First-principles data

Task: estimate the PBE+D3(BJ) result for a tetragonal Sn2Cu2La(100) slab (No. 129) (d_slab = 4.5 Å) (remark: doubtful).
Answer: electronic density of states near the Fermi level (within about 0.2 eV) 0.371 states/eV per atom

Task: estimate the PBE+D3(BJ) result for an atomically thin sheet of monoclinic SnNbS2Se2 (No. 6) (3 layers thick).
Answer: electronic density of states near the Fermi level (within about 0.2 eV) 0.397 states/eV per atom

Task: estimate the GGA-PBEsol result for fcc La (Fm-3m).
Answer: electronic density of states near the Fermi level (within about 0.2 eV) 1.766 states/eV per atom and avg. Fermi velocity vF 4.536 10⁵ m/s

Q: What does DFT-LDA give for an alpha-Sn(111) slab (No. 227) (hydrogen-terminated film, 15.1 Å thick) (remark: doubtful)?
A: The electronic density of states near the Fermi level (within about 0.2 eV) is 0.026 states/eV per atom.

Q: What does r²SCAN give for the (101) surface of PtCuAl4 (P4/mmm) (10.1 Å film)?
A: The electronic density of states near the Fermi level (within about 0.2 eV) is 0.375 states/eV per atom.

Q: What does RPBE give for a slab cut parallel to the (101) plane of CuNi (≈8-Å-thick layer, film plane {111} in the underlying cubic frame, outermost Cu exchanged for Al)?
A: The electronic density of states near the Fermi level (within about 0.2 eV) is 0.645 states/eV per atom.

Q: What does GGA-PBE give for a hexagonal WTiGe(10-10) slab (No. 189) (d_slab = 6.1 Å)?
A: The electronic density of states near the Fermi level (within about 0.2 eV) is 0.933 states/eV per atom.

Task: estimate the GGA-PBE result for a (11-20) film of CaMgSi (about 9 Å thick (on the ordered crystal's own axes), with Sc for the outermost Mg).
Answer: electronic density of states near the Fermi level (within about 0.2 eV) 0.939 states/eV per atom

Q: What does r²SCAN give for a tetragonal Al2Ti(001) slab (No. 141) (d_slab = 12.1 Å)?
A: The electronic density of states near the Fermi level (within about 0.2 eV) is 0.438 states/eV per atom.

Q: What does GGA-PBE give for a B2 HgLa(110) slab (d_slab = 11.1 Å)?
A: The electronic density of states near the Fermi level (within about 0.2 eV) is 1.325 states/eV per atom.

Q: What does r²SCAN give for a FeSi-type AlPt(001) slab (d_slab = 7.3 Å)?
A: The electronic density of states near the Fermi level (within about 0.2 eV) is 0.293 states/eV per atom.

Q: What does DFT-LDA give for trigonal WTaC (No. 156)?
A: The electronic density of states near the Fermi level (within about 0.2 eV) is 0.325 states/eV per atom and the avg. Fermi velocity vF is 6.767 10⁵ m/s.